{"compound": "Cd₅MgTe₆", "space_group": "R3, #146", "system": "Teᵢ (q = 0) center, pure-element reservoirs, 24-atom supercell", "method": "r2SCAN meta-GGA", "ΔEf [eV]": 1.59}